Simulation summary

trigonal SrMg₂Sb₂ in P3̄m1 by derived from diffusion Monte Carlo on cohesion (with LDA's fixed nodes) and from the RPA on formation and cohesion (on r2SCAN's orbitals) => amount by which the random phase approximation underestimates the cohesive energy 0.03 eV/atom
LiMgSbO4 in P4122 by derived from diffusion Monte Carlo on cohesion (with LDA's fixed nodes) and from the RPA on formation and cohesion (on r2SCAN's orbitals) => amount by which the random phase approximation underestimates the cohesive energy 0.19 eV/atom
orthorhombic Li₂B₂S₅ in Cmcm by derived from diffusion Monte Carlo on cohesion (with LDA's fixed nodes) and from the RPA on formation and cohesion (on r2SCAN's orbitals) => amount by which the random phase approximation underestimates the cohesive energy 0.25 eV/atom
orthorhombic P₂Se₅ in Fdd2 by derived from diffusion Monte Carlo on cohesion (with LDA's fixed nodes) and from the RPA on formation and cohesion (on r2SCAN's orbitals) => amount by which the random phase approximation underestimates the cohesive energy 0.10 eV/atom
orthorhombic Si₂(CN₂)N₂ in Aea2 by derived from diffusion Monte Carlo on cohesion (with LDA's fixed nodes) and from the RPA on formation and cohesion (on r2SCAN's orbitals) => amount by which the random phase approximation underestimates the cohesive energy 0.29 eV/atom
zinc blende AlP by derived from diffusion Monte Carlo on cohesion (with LDA's fixed nodes) and from the RPA on formation and cohesion (on r2SCAN's orbitals) => amount by which the random phase approximation underestimates the cohesive energy 0.10 eV/atom
monoclinic Ba₂P₂Se₆ in P2₁/c by derived from diffusion Monte Carlo on cohesion (with LDA's fixed nodes) and from the RPA on formation and cohesion (on r2SCAN's orbitals) => amount by which the random phase approximation underestimates the cohesive energy 0.16 eV/atom
tetragonal MgBeSe₂ in I4̄2d by derived from diffusion Monte Carlo on cohesion (with LDA's fixed nodes) and from the RPA on formation and cohesion (on r2SCAN's orbitals) => amount by which the random phase approximation underestimates the cohesive energy 0.18 eV/atom